First-principles data

LAK run on Be₇FeCu₈ (Fd-3m), dopants on mutually distant sites finished: mean density of states in a window of roughly ±0.4 eV centred on EF = 0.320 states/eV per atom, spin polarisation in the vicinity of the Fermi level = -22.93 %, net μ_spin per cell = 6.074 μ_B, largest atomic spin magnetic moment = 2.998 μ_B
SOGGA11 run on Co₂CuAl₂ (R-3m), neutral Vac(Al), supercell of 35 atoms finished: mean density of states in a window of roughly ±0.4 eV centred on EF = 1.073 states/eV per atom, spin polarisation in the vicinity of the Fermi level = -43.16 %, net μ_spin per cell = 14.24 μ_B, largest atomic spin magnetic moment = 1.316 μ_B
WC run on Ti₂Co₃Al₃ (P4mm), Pb(Al) (12-fold site), 1 in every 12 substituted finished: mean density of states in a window of roughly ±0.4 eV centred on EF = 0.659 states/eV per atom
DFT-HSE06 run on AgIn₄SbSe₈ (R3m), neutral Sb(In) (4-fold site), supercell of 28 atoms finished: mean density of states in a window of roughly ±0.4 eV centred on EF = 0.015 states/eV per atom
DFT-HSE06 run on HfZn3AlGa2 (C2/m) finished: mean density of states in a window of roughly ±0.4 eV centred on EF = 0.235 states/eV per atom, polycrystalline shear modulus in the Voigt-Reuss-Hill approximation = 52.95 GPa, E_Hill = 130.8 GPa, highest Γ-point phonon frequency of the simulation cell = 324.9 cm-1, mixing enthalpy with respect to R-3m HfZn₃Ga₃ and R-3m HfZn₃Al₃ = -4.434 meV/atom, Poisson's ratio (Hill) = 0.235
r²SCAN+SOC run on Ga₂Al₄N₃As₃ (P3m1), Te(As) (next to 1 Al and 3 Ga), 1 in every 9 substituted finished: mean density of states in a window of roughly ±0.4 eV centred on EF = 0.101 states/eV per atom
DFT-PBEsol run on BaAgPb₆ (P4/mmm) finished: mean density of states in a window of roughly ±0.4 eV centred on EF = 0.400 states/eV per atom
DFT-HSE06 run on WSiC₂ (R3m), Ge(C) (site 3 of 8), 12.5% Ge substitution finished: mean density of states in a window of roughly ±0.4 eV centred on EF = 0.330 states/eV per atom
DFT-PBEsol run on Sc₄GaTe₂Se (P2/m), neutral Ga(Sc) (next to 2 Ga, 1 Se and 3 Te), supercell of 32 atoms finished: mean density of states in a window of roughly ±0.4 eV centred on EF = 0.447 states/eV per atom
TM run on HfZr₂Co₃ (P-3m1) finished: mean density of states in a window of roughly ±0.4 eV centred on EF = 0.661 states/eV per atom, spin polarisation in the vicinity of the Fermi level = 54.80 %, largest atomic spin magnetic moment = 1.233 μ_B
vdW-DF2 run on Zr₃Sb₄ (I4/mmm) finished: mean density of states in a window of roughly ±0.4 eV centred on EF = 0.614 states/eV per atom
DFT-r2SCAN run on WCr₃ (Fm-3m), neutral W(Cr) (next to 8 Cr), supercell of 32 atoms (remark: doubtful: the cells may be in different spin or electronic states, so their differences needn't come from the stated change) finished: mean density of states in a window of roughly ±0.4 eV centred on EF = 0.315 states/eV per atom, net μ_spin per cell = 0.571 μ_B
DFT-r2SCAN run on Ru₂NiAg (Cmmm), Ir(Ru), 1 in every 18 substituted finished: mean density of states in a window of roughly ±0.4 eV centred on EF = 1.345 states/eV per atom
DFT-HSE06 run on Mg₂YSnN (P4/mmm) finished: mean density of states in a window of roughly ±0.4 eV centred on EF = 0.053 states/eV per atom
r²SCAN+rVV10 run on FeCoAl (P3m1), neutral Fe(Co) (14-fold site), supercell of 36 atoms finished: mean density of states in a window of roughly ±0.4 eV centred on EF = 0.644 states/eV per atom, spin polarisation in the vicinity of the Fermi level = -39.04 %, net μ_spin per cell = 40.35 μ_B, largest atomic spin magnetic moment = 2.824 μ_B
DFT-HSE06 run on Zr₃Co₄Ge₂Si₂ (Immm), neutral Vac(Zr) (12-fold site), supercell of 33 atoms finished: mean density of states in a window of roughly ±0.4 eV centred on EF = 0.429 states/eV per atom
DFT-HSE06 run on WAl₄ (P1) finished: mean density of states in a window of roughly ±0.4 eV centred on EF = 0.248 states/eV per atom
rev-vdW-DF2 run on NbW₃Se₄Te₄ (P3m1) (remark: doubtful) finished: mean density of states in a window of roughly ±0.4 eV centred on EF = 0.273 states/eV per atom
DFT-r2SCAN run on Sc₅Pd₄Zn (P4/mmm), neutral Vac(Pd) (site 2 of 2), supercell of 40 atoms finished: mean density of states in a window of roughly ±0.4 eV centred on EF = 0.703 states/eV per atom
DFT-r2SCAN run on CaRu4Sn6 (I-42m) finished: mean density of states in a window of roughly ±0.4 eV centred on EF = 0.641 states/eV per atom
AM05 run on FeRh₅Pt₄ (P4/mmm), Ni(Pt) (site 2 of 2), 25% Ni substitution (remark: not the ground state) finished: mean density of states in a window of roughly ±0.4 eV centred on EF = 1.498 states/eV per atom, spin polarisation in the vicinity of the Fermi level = 3.65 %, net μ_spin per cell = 2.353 μ_B, largest atomic spin magnetic moment = 2.418 μ_B
HSE03 run on Th3P4-type La₃Te₄ finished: mean density of states in a window of roughly ±0.4 eV centred on EF = 0.658 states/eV per atom
DFT (LDA) run on beta-Ti3Au (Pm-3n), Cd substituting for Au, 1 in 16 finished: mean density of states in a window of roughly ±0.4 eV centred on EF = 1.108 states/eV per atom
DFT-r2SCAN run on delafossite PtCoO₂, Cd(Co), 1 in every 7 substituted (remark: doubtful) finished: mean density of states in a window of roughly ±0.4 eV centred on EF = 0.366 states/eV per atom
BEEF-vdW run on PtIn5 (P21/m) finished: mean density of states in a window of roughly ±0.4 eV centred on EF = 0.409 states/eV per atom
HSE12 run on CaPd₁₂Sn₃ (P4/mmm), Pb(Sn) (site 2 of 2), 1 in every 6 substituted finished: mean density of states in a window of roughly ±0.4 eV centred on EF = 0.221 states/eV per atom
MS-B86bl run on IrRh₂Al₃ (P4/mmm), neutral Vac(Ir), supercell of 24 atoms finished: mean density of states in a window of roughly ±0.4 eV centred on EF = 0.287 states/eV per atom
r²SCAN+SOC run on V₂Nb₃Ta₂C₇ (R3m), N(C) (site 5 of 7), 4.76% N substitution finished: mean density of states in a window of roughly ±0.4 eV centred on EF = 0.418 states/eV per atom
DFT-PBEsol run on Sc₄AsS₃ (I4/mmm), neutral Vac(Sc) (next to 1 As and 5 S), supercell of 32 atoms finished: mean density of states in a window of roughly ±0.4 eV centred on EF = 0.404 states/eV per atom
rVV10 run on NbMoSe₃Te (P-3m1), S(Se) (site 3 of 3), 1 in every 18 substituted finished: mean density of states in a window of roughly ±0.4 eV centred on EF = 0.482 states/eV per atom
TM run on Y₂Hf₃Zn₂ (R3m), Hg(Zn) (next to 4 Hf, 4 Y and 3 Zn), 1 in every 8 substituted finished: mean density of states in a window of roughly ±0.4 eV centred on EF = 0.722 states/eV per atom
DFT-HSE06 run on CsMnAs (P4/nmm), Al(Mn), 1 in every 8 substituted (remark: doubtful: the cell's symmetry or starting geometry may have kept it from a lower structure) finished: mean density of states in a window of roughly ±0.4 eV centred on EF = 0.158 states/eV per atom, spin polarisation in the vicinity of the Fermi level = -8.62 %, net μ_spin per cell = 4.099 μ_B